Computed values

r2SCAN run on wurtzite AlN with Zn on 8.33% of the cation sites and Zr on 8.33% of the cation sites, (0001) film at +1% biaxial strain, one quasi-random Al40Zn4Zr4N48 cell, single domain (remark: not checked against measurements) finished: elastic constant C11 = 342 GPa, elastic constant C12 = 128 GPa, elastic constant C13 = 111 GPa, elastic constant C33 = 296 GPa, elastic constant C44 = 110 GPa
r2SCAN run on wz-GaN with a cation-site Sc concentration of 50%, (0001) layer biaxially strained by -2%, one quasi-random Ga24Sc24N48 structure, one polar domain (remark: not checked against measurements) finished: elastic constant C11 = 275 GPa, elastic constant C12 = 152 GPa, elastic constant C13 = 132 GPa, elastic constant C33 = 211 GPa, elastic constant C44 = 68 GPa
HSE06 run on polar orthorhombic (Pca21) ZrO2 with Lu on 18.8% of the cation sites and compensating vacancies on 4.69% of the O sites, stress-free, one quasi-random Zr26Lu6O61 cell, single domain, axis 1 the long one and 3 along the polarization as counted from fluorite (remark: not checked against measurements; the polar phase is strongly distorted) finished: elastic constant C11 = 303 GPa, elastic constant C22 = 394 GPa, elastic constant C33 = 372 GPa, elastic constant C23 = 126 GPa, elastic constant C13 = 77 GPa, elastic constant C12 = 120 GPa
LDA run on wurtzite-structure AlN containing 4.17 at.% boron and 4.17 at.% gadolinium relative to total cations, fully relaxed, single Al44B2Gd2N48 SQS, single domain (remark: not checked against measurements) finished: elastic constant C11 = 371 GPa, elastic constant C12 = 144 GPa, elastic constant C13 = 120 GPa, elastic constant C33 = 356 GPa, elastic constant C44 = 107 GPa
LDA run on wurtzite-structure AlN containing 16.7 at.% calcium and 16.7 at.% silicon relative to total cations, (0001) layer biaxially strained by 0%, one quasi-random Al32Ca8Si8N48 structure, one polar domain (remark: not checked against measurements) finished: elastic constant C11 = 308 GPa, elastic constant C12 = 133 GPa, elastic constant C13 = 108 GPa, elastic constant C33 = 292 GPa, elastic constant C44 = 89 GPa
LDA run on wurtzite-structure ZnO containing 8.33 at.% lithium and 8.33 at.% boron relative to total cations, fully relaxed, single Zn40Li4B4O48 SQS, single domain (remark: not checked against measurements) finished: elastic constant C11 = 177 GPa, elastic constant C12 = 101 GPa, elastic constant C13 = 93 GPa, elastic constant C33 = 204 GPa, elastic constant C44 = 36 GPa
r2SCAN run on wz-GaN with a cation-site Gd concentration of 8.33%, (0001) layer biaxially strained by +2%, one quasi-random Ga44Gd4N48 structure, one polar domain (remark: not checked against measurements) finished: elastic constant C11 = 288 GPa, elastic constant C12 = 105 GPa, elastic constant C13 = 95 GPa, elastic constant C33 = 304 GPa, elastic constant C44 = 90 GPa
LDA run on wz-GaN with a cation-site Er concentration of 50%, fully relaxed, single Ga24Er24N48 SQS, single domain (remark: not checked against measurements) finished: elastic constant C11 = 187 GPa, elastic constant C12 = 124 GPa, elastic constant C13 = 123 GPa, elastic constant C33 = 167 GPa, elastic constant C44 = 66 GPa